Compound	Symmetry	System	Functional	Remark	Formation energy [eV]
trigonal HgCd2SeTe2	P3m1	neutral mercury on the selenium site, 24-atom host supercell, chemical potentials taken from the elemental phases	DFT-PBEsol	-	2.52
orthorhombic GeSi3O8	Cmmm	neutral interstitial oxygen, 24-atom host supercell, chemical potentials taken from the elemental phases	DFT-r2SCAN	-	4.80
monoclinic GeSi2N4	P2_1/m	neutral silicon on the germanium site, 28-atom host supercell, chemical potentials taken from the elemental phases	DFT-PBE	doubtful: it includes the strain energy of another functional's geometry	-2.57
InGaS2	Pmn21	neutral S vacancy (next to 1 Ga and 2 In), 32-atom cell, from the pure elements	DFT-r2SCAN	doubtful: it includes the strain energy of another functional's geometry	2.44
GaS	-	neutral gallium-site vacancy in a sheet, 36-site supercell, μ_Ga at the Ga-rich limit	SevenNet-l3i5 (machine-learned potential)	-	2.82
orthorhombic WTaCN	Pmm2	neutral nitrogen-site vacancy, 32-atom host supercell, chemical potentials taken from the elemental phases	rSCAN	doubtful: it includes the strain energy of another functional's geometry	4.39
orthorhombic ThSb2	Cmme	neutral thorium-site vacancy, Sb-rich chemical potentials, 24 atoms per supercell, biaxial ε∥ = +1.5% in (110)	DFT-PBEsol	-	2.60
trigonal Al2GaYN4	P3m1	neutral nitrogen-site vacancy (next to 1 Al), 32-atom host supercell, chemical potentials taken from the elemental phases	MACE-MPA-0+D3(BJ) (machine-learned potential)	-	3.33
trigonal Ga3AlAs2Bi2	P3m1	neutral aluminum on the gallium site (site 2 of 3), 32-atom host supercell, chemical potentials taken from the elemental phases	DFT-PBE	-	-0.14
cubic Al4AsP3	P-43m	neutral arsenic on the aluminum site, 32-atom host supercell, chemical potentials taken from the elemental phases	SCAN	doubtful: it includes the strain energy of another functional's geometry	2.90
hexagonal AlWZrC	P-6m2	neutral zirconium-site vacancy, 32-atom host supercell, chemical potentials taken from the elemental phases	DFT-PBEsol	-	4.11
triclinic Bi3SbSeTe5	P1	neutral bismuth-site vacancy (site 2 of 3), 30-atom host supercell, chemical potentials taken from the elemental phases	r2SCAN+D3(BJ)	doubtful: it includes the strain energy of another functional's geometry	2.24
tetragonal perovskite TiBaO3	-	neutral interstitial oxygen, 30-atom host supercell, chemical potentials taken from the elemental phases	vdW-DF	doubtful: it includes the strain energy of another functional's geometry	2.32
tetragonal Ni2KSe2	I4/mmm	neutral nickel-site vacancy, 25-atom host supercell, chemical potentials taken from the elemental phases	DFT (LDA)	doubtful: it includes the strain energy of another functional's geometry	0.33
CdZnS2	R3m	neutral Zn vacancy, 28-atom cell, from the pure elements	DFT-PBE	doubtful: it includes the strain energy of another functional's geometry	3.90
cubic MgRbH3	Pm-3m	neutral interstitial magnesium, 40-atom host supercell, chemical potentials taken from the elemental phases	PBEsol+D3(BJ)	doubtful: it includes the strain energy of another functional's geometry	5.00